First-principles data

## SnAt2 in P63mc, sheet, 3 layers
r²SCAN results
CBM effective mass: 0.18 mₑ

## tetragonal RhPd₃ in I4/mmm, (100) surface plane, 3.9 Å slab
LDA results
work function Φ: 5.3 eV

## monoclinic ZrNb₄CrC₆ in P2/m, neutral carbon vacancy (V_C) (site 1 of 4), cell size N_atoms = 24
r²SCAN results
remark: not the ground state
D(E) averaged from about 0.4 eV below to about 0.4 eV above EF: 0.323 states/eV per atom
degree of spin polarisation around EF: 7.30 %
total spin moment per cell: 4.735 μ_B
maximum spin magnetic moment on a single atom: 2.433 μ_B

## orthorhombic InAl₃P₂Sb₂ in Cmm2
HSE06 results
calculated widest band gap in the vicinity of the Fermi level: 1.124 eV
calculated energy gap between occupied and unoccupied states: 1.124 eV

## hexagonal Sr₄Zn₂AlSi₅ in P6̄m2, gallium replacing zinc (Ga_Zn), site fraction 1/6
PET-MAD-S 1.6 (machine-learned potential) results
remark: doubtful: the cells may differ in a second way, such as a distortion that only some of them made, so their differences needn't come from the stated change
substitution energy: -0.3 eV

## cubic ScZrGa₄ in F4̄3m, titanium replacing zirconium (Ti_Zr), site fraction 1/4
HSEsol results
D(E) averaged from about 0.4 eV below to about 0.4 eV above EF: 0.333 states/eV per atom

## orthorhombic Mg₂Pd₁₀AlGa₃ in Amm2
PBEsol results
enthalpy of formation: -0.7 eV/atom

## orthorhombic RuIrO₄ in Cmmm
OFR2 results
D(E) averaged from about 0.4 eV below to about 0.4 eV above EF: 0.488 states/eV per atom